Within DFT-PBEsol, Cu₂HgAl₂S₅ in Cc (remark: doubtful: the gap is so narrow that the bands may be inverted) is found to have a hole conductivity effective mass (directional harmonic mean) of 0.326 m₀. Ca2AuO2Cl in R-3m was studied in DFT-HSE06 (remark: doubtful: the k-points may have missed a band edge, or a crossing of bands), where its hole conductivity effective mass (directional harmonic mean) equals 0.801 m₀. Within DFT-r2SCAN, C₈H₆N₂S₆ in P2₁/c (at a pressure of 0.5 GPa) is found to have a hole conductivity effective mass (directional harmonic mean) of 1.023 m₀. Within DFT-HSE06, Au₂InAsSe₄ in I4̄ (remark: doubtful) is found to have a hole conductivity effective mass (directional harmonic mean) of 2.162 m₀. Within DFT (LDA), C10H6Se2 in P-1 (at 0.5 GPa) is found to have a hole conductivity effective mass (directional harmonic mean) of 2.076 m₀. Within DFT-r2SCAN, Al₃B₂As₅ in Imm2 (in the Ga₃B₂As₅ lattice) is found to have a hole conductivity effective mass (directional harmonic mean) of 0.230 m₀. C₆H₁₀Br₂HgN₂S₄ in P1̄ was studied in r2SCAN+D3(BJ) (remark: doubtful), where its hole conductivity effective mass (directional harmonic mean) equals 2.812 m₀. SOI₂ in P2₁/m was studied in AK13, where its hole conductivity effective mass (directional harmonic mean) equals 0.812 m₀. Within DFT (LDA), BP in P63/mmc (-1.5% biaxial strain in the (0001) plane) is found to have a hole conductivity effective mass (directional harmonic mean) of 0.282 m₀. Within DFT-PBEsol, ZnSnS₃ in R3̄ is found to have a hole conductivity effective mass (directional harmonic mean) of 0.501 m₀, a G_VRH of 16.71 GPa, a Hill Young's modulus EH of 43.38 GPa, a C11 of 132.1 GPa and a C12 of 50.36 GPa. Within rev-vdW-DF2, bismuthinite (bismuth(III) sulfide) in Pnma (-3% uniaxial strain parallel to [001]) is found to have a hole conductivity effective mass (directional harmonic mean) of 0.772 m₀, a ΔE vs. the undeformed cell of 4.137 meV/atom and an applied uniaxial stress (σ > 0 for tension) of -1.740 GPa. CH4N2S in P21/c (at 2 GPa) was studied in r2SCAN+D3(BJ) (remark: doubtful), where its hole conductivity effective mass (directional harmonic mean) equals 2.384 m₀. C₁₀H₂₄P₂O₄ in C2/m (at a pressure of 2 GPa) was studied in r2SCAN+D4 (remark: doubtful), where its hole conductivity effective mass (directional harmonic mean) equals 2.409 m₀. In₄SiS₄ in Cc (-1% uniaxial strain parallel to [010]) was studied in DFT-PBEsol, where its hole conductivity effective mass (directional harmonic mean) equals 0.276 m₀, its ΔE vs. the undeformed cell equals 0.207 meV/atom and its applied uniaxial stress (σ > 0 for tension) equals -0.248 GPa. MgCd2Zn4Te7 in R3m (at 4 GPa) was studied in DFT-PBEsol, where its hole conductivity effective mass (directional harmonic mean) equals 0.264 m₀. SrZnGe₂O₆ in R3̄ was studied in DFT-r2SCAN, where its hole conductivity effective mass (directional harmonic mean) equals 2.245 m₀, its G_VRH equals 55.72 GPa, its Hill Young's modulus EH equals 144.3 GPa, its C11 equals 280.9 GPa and its C12 equals 99.40 GPa.